First-principles data

Ti4Si3Ge in P2/m, neutral Ge-on-Si antisite (next to 2 Ge, 2 Si and 8 Ti), 32-atom host supercell / SCAN / D(E) averaged from about 0.4 eV below to about 0.4 eV above EF 0.563 states/eV per atom
CrMoCN in P3m1, substitutional Bi on the Mo site, 1 of 9 replaced / GGA-PBE / D(E) averaged from about 0.4 eV below to about 0.4 eV above EF 0.487 states/eV per atom / spin polarisation of the electronic states near the Fermi level 3.40 % / net spin magnetization integrated over the cell 2.061 μB / max. atomic spin moment ms 1.783 μB